With a learned potential, on a structure that the potential relaxed and DFT didn't, we obtain for intermetallic Ni$_{10}$Zn$_{8}$PbBi$_{2}$ in P4/mmm, No. 123 a MLIP-relaxed volume (no DFT relaxation) of 14.41 Å^3/atom, an energy of formation ΔE$_{f}$ from a machine-learned interatomic potential at the geometry optimized with that potential rather than DFT of -0.173 eV per atom and a MLIP energy above competing phases (MLIP-relaxed structure, no DFT relaxation) of 52 meV per atom.
With DFT (r2SCAN), we obtain for the (110) facet of hafnium titanium silicide HfTi$_{3}$Si$_{4}$ in Pm, No. 6 a surface formation energy of 1.87 J/m^2.
With a learned potential, in random cells that it relaxed and DFT didn't, we obtain for LiMgO$_{6}$ScTe in P1, No. 1 (pair: Mg Sc) an ordering energy from a machine-learning potential, with cells relaxed by the potential rather than by DFT of 11 meV per atom.
Calculations on the calcium nickel iron oxide CaNi$_{14}$FeO$_{16}$ in Cmmm, No. 65 with r2SCAN+U yield a net spin moment of 0.12 μ_B/atom.
With DFT (r2SCAN), we obtain for Ta5C4N in P63/mmc a compression modulus of 337 GPa.
With hybrid DFT (HSE06), we obtain for the magnesium phosphide MgP$_{2}$ in P4$_{1}$2$_{1}$2, No. 92 a theoretical direct gap E$_{g}$^dir of 2.23 eV.
With r2SCAN+rVV10, we obtain for FI$_{13}$Nb$_{6}$(031) surface in Aea2, No. 41 (remark: may be polar) a surface formation energy of 0.19 J/m^2.
Calculations on the (010) facet of hafnium palladium telluride Hf$_{7}$Pd$_{35}$Te$_{12}$ in Cmmm, No. 65 with RPBE yield a RPBE ΔE$_{ads}$(*H) of 0.76 eV.
Calculations on intermetallic Co$_{2}$Pt$_{9}$ in P$\bar{3}$m1, No. 164 with DFT (r2SCAN) yield a formation energy of -0.05 eV per atom.
Calculations on the (111) surface of In3GaN4 in I-42m with r2SCAN+rVV10 (remark: may be polar) yield a surface formation energy of 2.22 J/m^2.
Calculations on the (0001) facet of lanthanum thorium germanide La$_{3}$Th$_{2}$Ge$_{3}$ in P6$_{3}$/mcm, No. 193 with DFT (r2SCAN) yield a surface formation energy of 0.95 J/m^2.
Calculations on Hf$_{2}$NO$_{3}$S$_{4}$TaZr in P1, No. 1 with DFT (r2SCAN) yield a formation energy of -2.35 eV per atom.